Relaxed structures from a DFT study of the aqueous equilibrium [Ru(SO4)2(H2O)4]⁻ ⇌ [Ru(SO4)2(OH)(H2O)3]²⁻ + H⁺; ligand, in any protonation state: sulfate

They can include metastable forms and fragments. Learned potentials proposed many of the starting structures.

A dissolved species (7 H, 12 O, 1 Ru and 2 S atoms, charge -2, doublet), relaxed in B3LYP-D4 in a continuum of water:
22
pbc="F F F"
Ru 0.152 -0.525 -0.23
O -1.439 0.281 -1.322
S -2.798 0.559 -0.677
O -2.592 1.525 0.431
O -3.31 -0.73 -0.133
O -3.678 1.094 -1.712
O 1.263 1.044 -0.941
S 2.44 1.662 -0.161
O 3.005 2.711 -1.002
O 3.418 0.58 0.115
O 1.892 2.191 1.11
O 1.797 -1.359 0.822
O -0.288 0.677 1.472
O -1.134 -1.994 0.52
O 0.611 -1.653 -1.736
H -0.155 -1.743 -2.327
H 2.03 -2.236 0.474
H -1.022 -2.17 1.469
H 0.437 1.352 1.541
H 2.579 -0.766 0.632
H -1.135 1.157 1.272
H -2.072 -1.655 0.383

A dissolved species (5 H, 11 O, 1 Ru and 2 S atoms, charge -2, doublet), relaxed in B3LYP-D4 in a continuum of water:
19
pbc="F F F"
Ru 0.015 -0.427 -0.246
O -0.612 0.173 1.644
S -1.388 1.465 1.934
O -0.549 2.596 1.461
O -1.627 1.525 3.371
O -2.655 1.417 1.161
O 1.874 -1.286 0.242
S 2.29 -1.582 -1.205
O 1.046 -1.027 -1.936
O 3.475 -0.825 -1.574
O 2.418 -3.012 -1.43
O 0.919 1.504 -0.434
O -1.768 0.377 -1.076
O -0.898 -2.124 -0.079
H 0.477 2.095 0.24
H 1.873 1.537 -0.254
H -2.299 0.784 -0.332
H -2.321 -0.328 -1.452
H -0.269 -2.862 -0.035

A dissolved species (5 H, 11 O, 1 Ru and 2 S atoms, charge -2, doublet), relaxed in B3LYP-D4 in a continuum of water:
19
pbc="F F F"
Ru -0.615 0.083 0.16
O 1.225 -0.6 -0.569
S 2.563 0.032 -0.168
O 2.685 -0.071 1.309
O 2.513 1.462 -0.572
O 3.627 -0.692 -0.856
O -1.168 -1.885 0.434
S -1.776 -2.102 -0.97
O -1.522 -0.709 -1.56
O -1.043 -3.125 -1.695
O -3.202 -2.371 -0.869
O -0.034 2.051 -0.366
O 0.232 0.569 2.05
O -2.321 0.759 0.8
H 1.211 0.376 1.98
H -0.426 2.351 -1.202
H -3.069 0.334 0.349
H 0.959 2.019 -0.51
H 0.161 1.517 2.254

A dissolved species (5 H, 11 O, 1 Ru and 2 S atoms, charge -2, doublet), relaxed in B3LYP-D4 in a continuum of water:
19
pbc="F F F"
Ru -0.617 0.041 0.122
O 1.211 -0.612 -0.646
S 2.544 0.087 -0.349
O 2.739 0.065 1.124
O 2.425 1.489 -0.826
O 3.598 -0.639 -1.049
O -1.184 -1.949 0.306
S -1.787 -2.087 -1.104
O -1.521 -0.663 -1.621
O -1.06 -3.072 -1.886
O -3.216 -2.347 -1.026
O -0.109 2.048 -0.379
O 0.285 0.438 2.008
O -2.313 0.676 0.829
H 1.272 0.34 1.869
H 0.872 2.039 -0.579
H -3.062 0.133 0.533
H -0.226 2.66 0.367
H 0.148 1.353 2.307

A dissolved species (7 H, 12 O, 1 Ru and 2 S atoms, charge -2, doublet), relaxed in B3LYP-D4 in a continuum of water:
22
pbc="F F F"
Ru 0.124 0.567 -0.038
O 1.185 -0.377 -1.567
S 2.393 -1.277 -1.298
O 3.407 -0.468 -0.567
O 1.939 -2.404 -0.445
O 2.897 -1.736 -2.589
O -1.58 0.001 -1.051
S -2.865 -0.451 -0.338
O -3.857 -0.73 -1.371
O -3.297 0.653 0.558
O -2.528 -1.653 0.46
O -1.004 1.479 1.495
O 0.244 2.241 -1.01
O 1.924 1.063 0.934
O 0.053 -1.258 1.038
H -1.969 1.318 1.276
H -0.88 2.442 1.529
H -0.587 2.737 -0.93
H 1.929 0.833 1.877
H 2.649 0.527 0.494
H -0.867 -1.621 0.941
H 0.689 -1.886 0.603

A dissolved species (7 H, 12 O, 1 Ru and 2 S atoms, charge -2, quartet), relaxed in B3LYP-D4 in a continuum of water:
22
pbc="F F F"
Ru 0.237 -0.24 -0.268
O -0.396 1.517 0.583
S -0.587 2.89 -0.092
O -1.738 2.774 -1.008
O 0.658 3.175 -0.851
O -0.814 3.866 0.967
O -1.315 -1.213 0.623
S -1.154 -2.511 1.46
O -2.493 -2.873 1.917
O -0.568 -3.528 0.564
O -0.245 -2.208 2.587
O 1.763 0.852 -1.252
O 0.873 -1.829 -1.094
O 1.659 -0.452 1.78
O -1.429 0.286 -2.117
H 0.435 -2.618 -0.697
H -0.933 0.375 -2.945
H 1.506 1.822 -1.197
H 2.471 -0.922 1.533
H -1.658 1.21 -1.859
H 1.086 -1.134 2.21
H 2.642 0.763 -0.847

A dissolved species (5 H, 11 O, 1 Ru and 2 S atoms, charge -2, quartet), relaxed in B3LYP-D4 in a continuum of water:
19
pbc="F F F"
Ru -0.72 0.056 0.749
O 0.407 1.457 1.691
S 1.797 1.929 1.16
O 1.606 2.46 -0.2
O 2.674 0.734 1.137
O 2.265 2.939 2.101
O -1.79 -1.519 0.037
S -1.364 -2.335 -1.223
O -2.401 -3.341 -1.422
O -0.048 -2.944 -0.913
O -1.25 -1.397 -2.352
O -0.405 1.024 -1.376
O -2.327 1.065 1.006
O 0.941 -1.188 0.748
H -0.394 0.258 -1.986
H 0.481 1.44 -1.325
H -2.15 1.958 1.349
H 1.798 -0.681 0.75
H 0.88 -1.914 0.069

A dissolved species (7 H, 12 O, 1 Ru and 2 S atoms, charge -2, quartet), relaxed in B3LYP-D4 in a continuum of water:
22
pbc="F F F"
Ru 0.269 0.038 0.132
O 0.244 -1.625 1.338
S -0.995 -2.101 2.134
O -2.076 -2.344 1.145
O -0.609 -3.322 2.831
O -1.378 -1.019 3.062
O 0.228 1.616 -1.148
S 1.458 2.153 -1.933
O 0.98 3.29 -2.716
O 1.947 1.055 -2.793
O 2.471 2.539 -0.933
O -1.52 -0.678 -0.786
O 1.832 0.654 1.031
O -1.272 1.326 1.663
O 1.434 -1.324 -1.6
H -2.179 0.001 -1.007
H -1.944 -1.329 -0.152
H 2.223 1.411 0.538
H -2.108 1.481 1.197
H -1.453 0.576 2.279
H 1.673 -0.562 -2.185
H 0.775 -1.835 -2.096

A dissolved species (7 H, 12 O, 1 Ru and 2 S atoms, charge -2, quartet), relaxed in B3LYP-D4 in a continuum of water:
22
pbc="F F F"
Ru 0.265 -0.211 -0.211
O -0.634 1.46 0.535
S 0.001 2.689 1.224
O -1.061 3.669 1.415
O 1.062 3.186 0.315
O 0.578 2.226 2.501
O -1.132 -1.396 0.683
S -1.954 -2.472 -0.075
O -2.854 -3.069 0.908
O -2.69 -1.796 -1.164
O -0.98 -3.443 -0.616
O 1.761 1.078 -1.097
O 1.164 -1.706 -0.947
O 1.498 -0.304 2.011
O -1.168 0.188 -2.222
H 0.603 -2.514 -0.885
H -1.81 -0.532 -2.006
H 1.656 1.964 -0.64
H 2.448 -0.266 1.822
H -0.682 -0.129 -2.999
H 1.268 0.598 2.338
H 2.662 0.779 -0.89

A dissolved species (7 H, 12 O, 1 Ru and 2 S atoms, charge -2, quartet), relaxed in B3LYP-D4 in a continuum of water:
22
pbc="F F F"
Ru 0.217 -0.505 -0.4
O -1.692 0.693 -1.29
S -2.99 0.685 -0.533
O -2.736 1.285 0.812
O -3.409 -0.744 -0.356
O -4.016 1.434 -1.261
O 1.438 0.968 -1.089
S 2.499 1.692 -0.216
O 3.162 2.656 -1.086
O 3.427 0.668 0.303
O 1.763 2.346 0.89
O 1.953 -1.478 1.122
O -0.238 0.652 1.306
O -1.194 -1.93 0.22
O 0.733 -1.577 -1.893
H 0.258 -2.425 -1.928
H 2.272 -2.304 0.727
H -1.163 -2.141 1.169
H 0.389 1.425 1.322
H 2.646 -0.806 0.916
H -1.182 0.997 1.247
H -2.135 -1.592 0.019

A dissolved species (5 H, 11 O, 1 Ru and 2 S atoms, charge -2, quartet), relaxed in B3LYP-D4 in a continuum of water:
19
pbc="F F F"
Ru 0.626 -0.154 -0.6
O -0.911 0.47 -1.77
S -2.26 -0.292 -1.867
O -2.804 -0.426 -0.499
O -3.122 0.511 -2.728
O -1.949 -1.615 -2.444
O 0.709 1.65 0.271
S 1.026 2.136 1.715
O 1.663 3.442 1.572
O -0.237 2.191 2.447
O 1.953 1.134 2.304
O 2.314 -0.737 0.552
O -0.762 -0.995 1.175
O 0.69 -1.803 -1.524
H 2.32 -0.098 1.332
H 3.156 -0.597 0.085
H -1.631 -0.894 0.713
H -0.623 -1.951 1.264
H -0.159 -1.972 -1.997

A dissolved species (7 H, 12 O, 1 Ru and 2 S atoms, charge -2, quartet), relaxed in B3LYP-D4 in a continuum of water:
22
pbc="F F F"
Ru 0.308 -0.113 -0.602
O 2.133 0.642 -0.056
S 2.362 1.469 1.241
O 1.517 2.675 1.166
O 1.952 0.62 2.385
O 3.787 1.784 1.277
O -3.788 -1.592 -1.056
S -2.778 -0.82 -0.337
O -1.465 -0.957 -1.163
O -2.51 -1.376 1.011
O -3.113 0.611 -0.25
O 1.439 -2.37 -0.859
O -0.77 2.056 -0.229
O 0.666 0.417 -2.42
O 0.022 -0.795 1.343
H 0.555 -0.299 2.019
H -0.233 2.413 0.508
H -0.092 0.228 -2.998
H 1.849 -2.383 -1.739
H 0.741 -3.044 -0.906
H -1.654 1.788 0.094
H -0.93 -0.956 1.57

A dissolved species with 12 outer waters (31 H, 24 O, 1 Ru and 2 S atoms, charge -2, doublet), relaxed in B3LYP-D4 in a continuum of water:
58
pbc="F F F"
Ru -0.414 -0.172 0.071
O -1.711 1.135 -0.907
S -2.91 1.772 -0.218
O -2.413 2.625 0.889
O -3.754 0.686 0.353
O -3.633 2.541 -1.23
O 1.134 1.071 -0.512
S 2.343 1.411 0.341
O 3.234 2.246 -0.454
O 2.998 0.138 0.753
O 1.85 2.12 1.554
O 0.897 -1.504 1.076
O -0.558 0.924 1.886
O -2.05 -1.31 0.66
O -0.223 -1.182 -1.581
H -1.022 -1.133 -2.155
H 1.067 -2.297 0.482
H -1.879 -1.731 1.553
H 0.295 1.4 2.037
H 1.774 -1.049 1.14
H -1.244 1.629 1.775
H -2.83 -0.695 0.717
O -4.409 0.669 -3.274
H -4.124 1.408 -2.698
H -4.911 0.087 -2.657
O -3.414 -2.904 -1.234
H -3.407 -3.863 -1.103
H -2.849 -2.526 -0.527
O 4.802 0.068 2.882
H 4.17 0.029 2.13
H 4.487 -0.601 3.508
O -1.089 -2.317 2.9
H -1.15 -3.279 3.003
H -0.207 -2.155 2.505
O 1.315 -3.282 -0.83
H 0.684 -2.682 -1.3
H 2.194 -2.889 -1.044
O 3.577 -1.711 -1.37
H 3.475 -1.095 -0.617
H 3.064 -1.279 -2.095
O 1.851 -0.551 -3.199
H 1.728 -1.089 -3.995
H 1.064 -0.757 -2.625
O -5.431 -0.922 -1.203
H -4.865 -1.72 -1.249
H -4.924 -0.325 -0.61
O 3.931 2.68 3.415
H 4.319 1.777 3.385
H 3.119 2.581 2.878
O 5.185 3.728 1.088
H 4.854 3.447 1.969
H 4.58 3.27 0.473
O -0.036 4.198 0.791
H 0.631 3.544 1.073
H -0.872 3.689 0.762
O -2.414 -1.324 -3.315
H -3.041 -0.565 -3.34
H -2.836 -1.967 -2.707

A dissolved species with 12 outer waters (31 H, 24 O, 1 Ru and 2 S atoms, charge -2, doublet), relaxed in B3LYP-D4 in a continuum of water:
58
pbc="F F F"
Ru -0.142 -0.739 -0.111
O -1.774 0.196 -1.034
S -3.102 0.435 -0.308
O -2.826 1.255 0.892
O -3.635 -0.893 0.094
O -3.989 1.117 -1.248
O 1.096 0.656 -0.991
S 2.215 1.415 -0.305
O 2.951 2.121 -1.36
O 3.088 0.46 0.415
O 1.584 2.354 0.657
O 1.51 -1.673 0.794
O -0.353 0.621 1.516
O -1.377 -2.129 0.763
O 0.08 -1.877 -1.686
H -0.78 -2.065 -2.097
H 1.742 -2.506 0.298
H -1.146 -2.369 1.716
H 0.266 1.384 1.402
H 2.277 -1.061 0.697
H -1.281 0.986 1.458
H -2.326 -1.853 0.697
O 3.248 0.197 3.207
H 3.267 0.272 2.228
H 4.072 -0.251 3.451
O 1.712 -0.925 -3.728
H 2.603 -0.759 -3.349
H 1.159 -1.245 -2.976
O -0.501 3.945 -0.541
H -0.725 3.405 -1.334
H 0.208 3.439 -0.099
O 1.394 1.856 -3.848
H 1.941 2.076 -3.07
H 1.433 0.87 -3.877
O 1.824 -3.729 -0.884
H 1.397 -4.55 -0.594
H 1.113 -3.207 -1.341
O 0.622 -0.482 3.905
H 0.203 -0.024 3.147
H 1.583 -0.37 3.731
O -6.787 1.052 -0.653
H -6.767 0.231 -0.116
H -5.849 1.164 -0.908
O -0.676 -2.76 3.209
H -0.086 -3.528 3.17
H -0.11 -2.006 3.522
O -1.12 2.337 -2.748
H -1.325 1.537 -2.22
H -0.242 2.153 -3.16
O -6.269 -1.292 0.853
H -6.569 -2.102 0.413
H -5.321 -1.204 0.601
O 2.557 2.95 3.254
H 2.225 2.859 2.338
H 2.884 2.048 3.447
O 4.215 -0.021 -2.812
H 3.904 0.77 -2.325
H 4.696 -0.542 -2.152
